Simulation summary

1. VCrFe₄Pt₁₈ [I4/mmm, no. 139], -1.6% biaxial strain in the (001) plane: PBEsol (remark: not the ground state) total magnetic moment per atom 0.88 μ_B/atom